AlSrGeH (P3m1, #156); r2SCAN meta-GGA; shear modulus of elasticity 43.6 GPa; Young's modulus 103 GPa; Poisson's coefficient ν 0.18; theoretical density 4.02 g/cm³; modulus of hydrostatic compression 50.2 GPa; universal anisotropy index A^U 0.84
PtIrRhNb (Pmmm, #47); r2SCAN meta-GGA; shear modulus of elasticity 159 GPa; Young's modulus 405 GPa; Poisson's coefficient ν 0.27; theoretical density 16.2 g/cm³; modulus of hydrostatic compression 297 GPa; universal anisotropy index A^U 0.22
copper tetraborate (Cmcm, #63); r2SCAN meta-GGA; shear modulus of elasticity 143 GPa; Young's modulus 353 GPa; Poisson's coefficient ν 0.24; theoretical density 4.07 g/cm³; modulus of hydrostatic compression 215 GPa; universal anisotropy index A^U 0.26
Mn2ZrF8·6H2O (C2/c, #15); r2SCAN+U+rVV10; shear modulus of elasticity 17.0 GPa; Young's modulus 45.8 GPa; Poisson's coefficient ν 0.34; theoretical density 2.93 g/cm³; modulus of hydrostatic compression 48.8 GPa; universal anisotropy index A^U 0.36
SrSeO3 (P21/m); r2SCAN meta-GGA; shear modulus of elasticity 29.5 GPa; Young's modulus 75.7 GPa; Poisson's coefficient ν 0.28; theoretical density 4.65 g/cm³; modulus of hydrostatic compression 55.1 GPa; universal anisotropy index A^U 1.4
Fe4YB (P6/mmm, #191); r2SCAN meta-GGA; shear modulus of elasticity 88.1 GPa; Young's modulus 221 GPa; Poisson's coefficient ν 0.25; theoretical density 6.81 g/cm³; modulus of hydrostatic compression 149 GPa; universal anisotropy index A^U 0.02
SnBiCa2O6 (R3, #146); r2SCAN meta-GGA; shear modulus of elasticity 59.7 GPa; Young's modulus 156 GPa; Poisson's coefficient ν 0.30; theoretical density 6.03 g/cm³; modulus of hydrostatic compression 129 GPa; universal anisotropy index A^U 0.19
Cu3HoPb2Sr2O8 (P2_1/c, #14); r2SCAN meta-GGA; shear modulus of elasticity 45.9 GPa; Young's modulus 120 GPa; Poisson's coefficient ν 0.31; theoretical density 7.81 g/cm³; modulus of hydrostatic compression 103 GPa; universal anisotropy index A^U 1.0